Crystal & Case & Method & Remark & Result \\
\hline
amorphous TiO$_{2}$ with 4.1 OH/nm² & reaction MoCl5 → MoCl4* + Cl* at a full inhibitor layer of butanethiol (bound by BuSH + OH* → C4H9S* + H2O; 2.7 per nm²), less one molecule per cell,, supercell area of 1.46 nm² & HSE06-D3(BJ)//r²SCAN+rVV10 & not checked against measurements; from a constrained structure, not a true saddle; one patch of a glass that a learned potential made; the top may be a constrained point on the way into the layer & saddle-point energy relative to the isolated reactants -0.74 eV; increase in TS energy caused by the inhibitor, relative to the uninhibited surface, each at its best site 0.83 eV \\
Cu (111), bare & reaction HfCp(NMe2)3 → C11H22HfN3* + H* (by C-H scission; HfCp(NMe2)3 = (cyclopentadienyl)tris(dimethylamido)hafnium) at a full inhibitor layer of 3-hexyne (bound by hexyne → C6H9* + ½ H2; 2.7 per nm²), supercell area of 1.48 nm² & rev-vdW-DF2//r²SCAN+rVV10 & not checked against measurements; an unconfirmed saddle; the inhibitors move aside, over an unknown barrier & saddle-point energy relative to the isolated reactants 1.04 eV; ΔE‡ (from the adsorbed state) 1.76 eV; increase in TS energy caused by the inhibitor, relative to the uninhibited surface, each at its best site 1.38 eV \\